Calculated properties

- YLuNi2Sb2 (P-4m2): r²SCAN volume 20.6 Å³ per atom